DFT results

HfZrN2 (space group #123) by r²SCAN -> incompressibility 273 GPa
InAlO3 (space group R3c) by SevenNet-l3i5 (machine-learned potential) -> incompressibility 167 GPa
CsRbHfF6 (space group #156) by GGA-PBE -> incompressibility 20 GPa
LiCuClBr (space group P3m1) by PET-MAD-S 1.6 (machine-learned potential) -> incompressibility 38 GPa
ZnSnAsSb (space group #160) by PET-MAD-S 1.6 (machine-learned potential) -> incompressibility 47 GPa
Cd2Zn2Se3S (space group Fmm2) by Stillinger-Weber (force field) -> incompressibility 65 GPa
Ga4PAs2Sb (space group P-42m) by GGA-PBE -> incompressibility 58 GPa
WMoN2 (space group #194) by PET-OMat-S (machine-learned potential) -> incompressibility 378 GPa
Hf2Se3S (space group #164) by MACE-MPA-0+D3(BJ) (machine-learned potential) -> incompressibility 38 GPa
Sc4InAl3N8 (space group #10) by PET-OMAD-S (machine-learned potential) -> incompressibility 199 GPa
Ta12SnGeSi2 (space group #202) by PET-OMAD-S (machine-learned potential) -> incompressibility 187 GPa
MnFe2Pt4Ni5 (space group #99) by PET-OMat-S (machine-learned potential) -> incompressibility 182 GPa
Ni2GeSi (space group Pmn21) by PET-OMat-S (machine-learned potential) -> incompressibility 148 GPa
Sn2GeSeTe2 (space group #156) by GGA-PBE -> incompressibility 31 GPa
InGa2Al3P2N4 (space group #8) by PET-MAD-S 1.6 (machine-learned potential) -> incompressibility 133 GPa
bcc tungsten by GGA-PBE -> incompressibility 305 GPa; vs observed: bulk modulus 312 GPa